Calculated properties

| Formula | Space group | Functional | Elastic constant C12 [GPa] | Elastic constant C44 [GPa] | Largest spin moment on one atom [μB] | Poisson's ratio (Hill average) | Longitudinal speed of sound in a polycrystal [km/s] | Transverse speed of sound in a polycrystal [km/s] | experiment |
|---|---|---|---|---|---|---|---|---|---|
| MnCo2Ge | Fm-3m | DFT (r2SCAN) | 164.3 | 140.1 | 3.252 | 0.284 | 6.321 | 3.471 | ordered moment = 3.61 μB (for Mn, spin moment, neutron scattering) |